Within PBEsol, Chevrel-phase NaMo6Se8 (ε_biax = +2.4% in the (0001) plane, all other strains zero) is found to have a DOS within ~0.4 eV of E_F of 0.548 states/eV per atom, an energy relative to the unstrained structure of 6.514 meV/atom and a mean biaxial stress (tension positive) of 2.119 GPa. Within PBE, Ti7IrSi8 (Pm) (+1% biaxial strain in the (001) plane) is found to have a DOS within ~0.4 eV of E_F of 0.490 states/eV per atom. NbWTa2S3Te3Se2 (P3m1) ((0001) biaxial strain, ε = -2%) was studied in rVV10, where its DOS within ~0.4 eV of E_F equals 0.671 states/eV per atom, its energy relative to the unstrained structure equals 10.41 meV/atom and its mean biaxial stress (tension positive) equals -3.553 GPa. Within PBE, RuCoAl2 (P4mm) is found to have a DOS within ~0.4 eV of E_F of 0.623 states/eV per atom. Within PBEsol, ordered MnSn0.5Si0.5 (P-6m2) (remark: doubtful) is found to have a DOS within ~0.4 eV of E_F of 0.683 states/eV per atom and a spin polarization near E_F of 15.05 %. WCr3O8 (Pm) ((001) biaxial strain, ε = -1.5%) was studied in revPBE, where its DOS within ~0.4 eV of E_F equals 0.309 states/eV per atom, its spin polarization near E_F equals 77.64 % and its max. atomic spin moment m_s equals 2.545 μB. CsRbAg2F6 (P4/mmm) (P4/mmm order with 33% unlike pairs) was studied in PBEsol (remark: doubtful: the cells may differ in a second way, such as a distortion that only some of them made, so their differences needn't come from the stated change), where its DOS within ~0.4 eV of E_F equals 0.273 states/eV per atom and its total-energy difference E − E(ordered I422) equals -0.467 meV/atom. RuFe2Pt (P4/mmm) (+0.5% biaxial strain in the (001) plane) was studied in optB88-vdW, where its DOS within ~0.4 eV of E_F equals 1.064 states/eV per atom and its max. atomic spin moment m_s equals 2.477 μB. Within r²SCAN, Ti5SnN6 (C2/m) is found to have a DOS within ~0.4 eV of E_F of 0.431 states/eV per atom. TiNbO4 (I41/a) was studied in LAK, where its DOS within ~0.4 eV of E_F equals 0.567 states/eV per atom. Within r²SCAN, Hf2Zr3S10 (I4/mmm) is found to have a DOS within ~0.4 eV of E_F of 0.131 states/eV per atom. RuCu9Al2 (P-3m1) (at 2.5 GPa) was studied in PBEsol, where its DOS within ~0.4 eV of E_F equals 0.470 states/eV per atom. Hf3SiSe8 (C2/m) was studied in PBEsol, where its DOS within ~0.4 eV of E_F equals 0.236 states/eV per atom. Within r²SCAN, ordered W0.5Mo0.5Al5 (P312) (at p = 4 GPa) is found to have a DOS within ~0.4 eV of E_F of 0.162 states/eV per atom. Within LDA, Fe9CoPt2 (P2/m) is found to have a DOS within ~0.4 eV of E_F of 1.033 states/eV per atom, a spin polarization near E_F of -31.53 % and a max. atomic spin moment m_s of 2.616 μB. Ti6CN5 (P2/m) (+1.5% uniaxial strain along [010]) was studied in r²SCAN (remark: doubtful: the average over energy may be far from the value at the Fermi level itself, and can even change the other way), where its DOS within ~0.4 eV of E_F equals 0.387 states/eV per atom. Nb3MoS7Se (P3m1) was studied in LDA (VWN) (remark: doubtful), where its DOS within ~0.4 eV of E_F equals 0.539 states/eV per atom. Within PBEsol, Sr4MgTi3O10 (I-4m2) is found to have a DOS within ~0.4 eV of E_F of 0.289 states/eV per atom. Within PBE, K2W3O9 (P-3m1) (under uniaxial strain of -1.5% in the [11-20] direction) is found to have a DOS within ~0.4 eV of E_F of 0.163 states/eV per atom. Within GFN1-xTB (tight binding), W2MoReS8 (Imm2) (remark: doubtful: it relaxed to a cell whose proportions differ from the given one's by over 8%) is found to have a DOS within ~0.4 eV of E_F of 0.218 states/eV per atom, a G_Hill of 25.19 GPa and an E_VRH of 65.70 GPa. NbMo3S8 (Imm2) was studied in PBE (remark: doubtful), where its DOS within ~0.4 eV of E_F equals 0.237 states/eV per atom. Within PBE+D3(BJ), ordered WSe0.25Te1.75 (Pm) is found to have a DOS within ~0.4 eV of E_F of 0.286 states/eV per atom. NbW3Se8 (Pmm2) ((010) biaxial strain, ε = -2%) was studied in PBE+D3(BJ) (remark: doubtful), where its DOS within ~0.4 eV of E_F equals 0.285 states/eV per atom. FeCoPtNi (Pm) (under uniaxial strain of -0.75% in the [100] direction) was studied in PBEsol, where its DOS within ~0.4 eV of E_F equals 1.085 states/eV per atom, its spin polarization near E_F equals -40.56 % and its max. atomic spin moment m_s equals 2.759 μB. Sn4Pb4C5Ge3 (P3m1) was studied in r²SCAN, where its DOS within ~0.4 eV of E_F equals 0.286 states/eV per atom. Mo3VS8 (Imm2) (under uniaxial strain of +0.5% in the [001] direction) was studied in LDA, where its DOS within ~0.4 eV of E_F equals 0.234 states/eV per atom, its energy relative to the unstrained structure equals 0.293 meV/atom and its stress along the uniaxial loading direction (positive for tension) equals 1.119 GPa. NbW3S7Se (Pm) (+1.5% axial strain along [010] at fixed cross-section) was studied in GFN1-xTB (tight binding), where its DOS within ~0.4 eV of E_F equals 0.329 states/eV per atom, its energy relative to the unstrained structure equals 2.109 meV/atom and its stress along the uniaxial loading direction (positive for tension) equals 2.431 GPa. CaMg14Nb (P-6m2) was studied in PBEsol, where its DOS within ~0.4 eV of E_F equals 0.616 states/eV per atom. VO2(B) was studied in SCAN, where its DOS within ~0.4 eV of E_F equals 0.364 states/eV per atom, its spin polarization near E_F equals 99.98 % and its max. atomic spin moment m_s equals 1.171 μB. Within PBEsol, Nb8C3N5 (Amm2) is found to have a DOS within ~0.4 eV of E_F of 0.417 states/eV per atom. Within r²SCAN, TaSiC2 (P3m1) is found to have a DOS within ~0.4 eV of E_F of 0.289 states/eV per atom. Within PBEsol, Mo5CrN6 (C2/m) ((001) biaxial strain, ε = -2%) is found to have a DOS within ~0.4 eV of E_F of 0.546 states/eV per atom, an energy relative to the unstrained structure of 18.23 meV/atom and a mean biaxial stress (tension positive) of -15.62 GPa.